- HfZrW2Cr2 (space group Imm2): SevenNet-0 (machine-learned potential) atomic volume 16.9 Å³/atom